| Compound | System | Method | Remark | Result |
|---|---|---|---|---|
| clean (1-102)-oriented α-Al2O3 surface | C atom (bonded to H and 2 C; one of 5 alike) of intact adsorbed aniline, adsorbed at an areal density of 0.82/nm² | r²SCAN ΔSCF on r²SCAN+rVV10 geometries | not checked against measurements | C 1s BE shift vs. C bound to H and 2 C in aniline vapor, averaged over 5 such atoms 0.33 eV; initial-state part of the C 1s shift (relative to C bonded to H and 2 C in gaseous aniline, a mean over 5 such atoms) 1.28 eV; final-state (screening) part of the C 1s shift (relative to C bonded to H and 2 C in gaseous aniline, a mean over 5 such atoms) -0.95 eV |
| bare Ta(110) slab | C atom (bonded to H and 2 C, and to 2 Ta of the surface; C-C 1.45 to 1.50 Å, C-surface Ta 2.35 to 2.42 Å) of intact adsorbed pyridine, adsorbed at an areal density of 0.81/nm² | PBEsol ΔSCF on r²SCAN+rVV10 geometries | not checked against measurements | core-level C 1s binding-energy shift (relative to C bonded to H and 2 C in gaseous pyridine, 1.39 and 1.39 Å from its heavy neighbours, after adding the adsorbate-free surface's work function) -1.53 eV |
| bare Mo(110) slab | C atom (bonded to 2 H, N and C; C-N 1.47 Å, C-C 1.52 Å; one of 5 alike) of intact adsorbed Hf(NEt2)4, adsorbed at an areal density of 0.65/nm² | PBEsol ΔSCF on r²SCAN+rVV10 geometries | not checked against measurements | core-level C 1s binding-energy shift (relative to C bonded to 2 H, N and C in gaseous Hf(NEt2)4, a mean over 8 such atoms, after adding the adsorbate-free surface's work function) -0.31 eV |
| bare monoclinic HfO2(001) | C atom (in C2H5; bonded to 2 H and C, and to Hf of the surface) of reacted AlEt3 (split into C4H10Al (on Hf and O) and C2H5 (on Hf)), coverage 0.95 per nm² | PBEsol ΔSCF on r²SCAN+rVV10 geometries | not checked against measurements; the surface is metastable, as it has a lower form; other products may be lower | C 1s BE shift from C bound to 2 H, C and Al in gas-phase TEAl -0.89 eV |
| clean Si0.5Ge0.5(100)-p(2×2) with buckled dimers | C atom (bonded to 3 H and Si; one of 2 alike) of intact adsorbed SiMe2(NMe2)2, adsorbed at an areal density of 0.82/nm² | PBEsol ΔSCF on r²SCAN+rVV10 geometries | not checked against measurements; one random arrangement of the alloy; at best metastable, as a reacted form is lower | C 1s binding energy shift relative to C bonded to 3 H and one Si in gas-phase SiMe2(NMe2)2 -0.21 eV |
| bare AlN(10-10) surface | C atom (in C3H7O; bonded to 3 H and C; C-C 1.54 Å) of reacted iPrOH (split into C3H7O (on Al) and H (on N)), adsorbed at an areal density of 1.08/nm² | r²SCAN ΔSCF on r²SCAN+rVV10 geometries | not checked against measurements; other products may be lower | C 1s chemical shift with respect to C bonded to 3 H and C in isopropyl alcohol vapor, averaged over 2 atoms -1.03 eV; initial-state part of the C 1s shift (relative to C bonded to 3 H and C in gaseous iPrOH, a mean over 2 such atoms) 0.73 eV; final-state (screening) part of the C 1s shift (relative to C bonded to 3 H and C in gaseous iPrOH, a mean over 2 such atoms) -1.76 eV |
| bare Pt(111) slab | C atom (in C4H10AlO; bonded to 3 H and C; one of 2 alike) of the adsorbed product of the step AlMe2(OiPr) → AlMe(OiPr)* + Me*, adsorbed at an areal density of 0.94/nm² | r²SCAN ΔSCF on r²SCAN+rVV10 geometries | not checked against measurements; the program warned about the relaxation's electronic state; the product may have lower forms | core-level C 1s binding-energy shift (relative to C bonded to 3 H and C in gaseous AlMe2(OiPr), after adding the adsorbate-free surface's work function) -0.55 eV; initial-state part of the C 1s shift (relative to C bonded to 3 H and C in gaseous AlMe2(OiPr), after adding the adsorbate-free surface's work function) 1.25 eV; final-state (screening) part of the C 1s shift (relative to C bonded to 3 H and C in gaseous AlMe2(OiPr), after adding the adsorbate-free surface's work function) -1.80 eV |
| bare Cu2O(111) | C atom (in C3H9Si; bonded to 3 H and Si, and to Cu of the surface) of reacted SiMe3Cl (split into C3H9Si (on Cu and O) and Cl (on Cu)), coverage 0.81 per nm² | HSE06 ΔSCF on r²SCAN+rVV10 geometries | not checked against measurements; another termination may be more stable; the surface is metastable, as it has a lower form; includes a rearrangement of the slab; other products may be lower | C 1s core-level shift with respect to C bound to 3 H and Si in gaseous trimethylchlorosilane -0.35 eV |